With RPBE//rev-vdW-DF2, we obtain for the reaction CH3OH* → CH3* + OH* on Ru(10-15) precovered with 5.9 C2H5 per nm² (1.35 nm² cell) (remark: the layer has a lower arrangement that the search missed; the search may have missed a lower arrangement of the layer; the clean surface was searched harder than the layer) an energy of the transition state less that on the clean surface, both relative to the gas of 1.63 eV.
With r2SCAN+rVV10//rev-vdW-DF2, we obtain for the reaction MoO2(acac)2* → MoO2(CH3C(O)CHC(CH2)O)(acac)* + H* on Mo(321) precovered with 9.0 NH per nm² (1.67 nm² cell, acac: acetylacetonate) (remark: the same calculation in rev-vdW-DF2 missed its lab check on clean surfaces' barriers; the layer rearranges into a higher form than its reference, and a lower one may exist; the search may have missed a lower arrangement of the layer; the clean surface was searched harder than the layer; it binds differently on the clean surface) an energy of the transition state less that on the clean surface, both relative to the gas of 3.72 eV.
With optB88-vdW//rev-vdW-DF2, we obtain for the reaction HCOOH* → HCO* + OH* on Rh(211) precovered with 1.7 (MeCp) per nm² (1.78 nm² cell) (remark: the same calculation in rev-vdW-DF2 missed its lab check on clean surfaces' barriers; the layer has a lower arrangement that the search missed; the clean surface's cell may differ in width) an energy of the transition state less that on the clean surface, both relative to the gas of -0.17 eV.